Interstitial Mn in zinc-blende SiGe in F-43m (an ordered alloy, charge +2, spin 5/2, about Td symmetry, nucleus: Ge with 4 Si at 2.40 to 2.47 Å and 1 Mn at 2.83 Å, 2.83 Å from the atom with the most spin, mean of 6 alike) was studied in DD-PBE0 on HSE06 geometries (remark: the isotropic part lacks core polarization), where its a_iso(⁷³Ge) equals -1.81 MHz and its ⁷³Ge axial hyperfine parameter b (defined by A∥ = a + 2b) equals -0.58 MHz.

The N–Al complex (N(O)–Al(Ge)) in rutile GeO2 in P42/mnm (charge +1, spin 1/2, about C1 symmetry, nucleus: Ge with 5 O at 1.84 to 1.92 Å and 1 N at 1.94 Å, 1.94 Å from the atom with the most spin) was studied in DD-PBE0 on HSE06 geometries (remark: this charge is never the stable one; the isotropic part lacks core polarization), where its a_iso(⁷³Ge) equals 13.8 MHz and its ⁷³Ge axial hyperfine parameter b (defined by A∥ = a + 2b) equals 0.39 MHz.

Within DD-PBE0 on HSE06 geometries, Ge on Al's site next to Mg on Al's site in wurtzite AlN in P63mc (charge -1, spin 1/2, about C1 symmetry, nucleus: Ge with 4 N at 1.90 to 2.00 Å, part of the defect and with the most spin) (remark: this charge is never the stable one; the isotropic part lacks core polarization) is found to have an a_iso(⁷³Ge) of -516 MHz and a ⁷³Ge axial hyperfine parameter b (defined by A∥ = a + 2b) of -9.25 MHz.

A Cd substitutional (Cd(Ge)) in Ge (at the measured lattice, charge 0, spin 1, about C3v symmetry, nucleus: Ge with 4 Ge at 2.41 to 2.45 Å, 2.41 Å from the atom with the most spin, mean of 3 alike) was studied in r2SCAN on HSE06 geometries (remark: probably depends on the cell's size; sensitive to the k-mesh; the isotropic part lacks core polarization), where its a_iso(⁷³Ge) equals 0.38 MHz and its ⁷³Ge axial hyperfine parameter b (defined by A∥ = a + 2b) equals -0.27 MHz.

Within HSE06, the La–Ge complex (La(Al)–Ge(Al)) in sapphire (Al2O3) (charge 0, spin 1/2, about C1 symmetry, nucleus: Ge with 6 O at 1.94 to 2.15 Å, part of the defect and with the most spin) (remark: this charge is never the stable one; the isotropic part lacks core polarization) is found to have an a_iso(⁷³Ge) of -1504 MHz and a ⁷³Ge axial hyperfine parameter b (defined by A∥ = a + 2b) of -3.33 MHz.